DFT results

According to r²SCAN+rVV10, the reaction imidazole → C3H3N2* + H* (by C-H scission, on the surface's metal atoms) on clean TiN(100) surface (slab cell with a surface area of 1.16 nm²) (remark: its electronic state is in doubt) has a Bader charge of the reacting C atom at the transition state of 0.69 e and a Bader charge of the reacting H atom at the transition state of -0.24 e.
At the r²SCAN+rVV10 level, the reaction toluidine → C7H8N* + H* (by C-H scission; toluidine = p-toluidine) on clean (110) surface of molybdenum (slab cell with a surface area of 1.12 nm²) shows a Bader charge of the reacting C atom at the transition state of -0.13 e and a Bader charge of the reacting H atom at the transition state of -0.21 e.
At the r²SCAN+rVV10 level, the reaction O-AlEt2* + H → O-AlEt(CH2CH2)* + H2 (hydrogen abstraction by a radical; following O-H* + AlEt3 → O-AlEt2* + C2H6; the grafted Al is bonded to one O and one OH of the surface) on (101) face of α-cristobalite (SiO2) bearing 4.9 single silanols (≡Si–OH) per square nanometre (lateral cell size 1.63 nm²) (remark: charges from the smooth valence density) shows a Bader charge of the reacting C atom at the transition state of -0.02 e.
At the r²SCAN+rVV10 level, the reaction Ta(NtBu)(NMe2)3 → C10H26N4Ta* + H* (by C-H scission; Ta(NtBu)(NMe2)3 = (tert-butylimido)tris(dimethylamido)tantalum) on bare W(110) (1.13 nm² cell) shows a Bader charge of the reacting C atom at the transition state of 0.11 e and a Bader charge of the reacting H atom at the transition state of -0.08 e.
According to r²SCAN+rVV10, the reaction HfCp2Me2 → C12H15Hf* + H* (by C-H scission; HfCp2Me2 = bis(cyclopentadienyl)dimethylhafnium) on clean (0001) surface of ruthenium (slab cell with a surface area of 1.01 nm²) has a Bader charge of the reacting C atom at the transition state of -0.35 e and a Bader charge of the reacting H atom at the transition state of -0.02 e.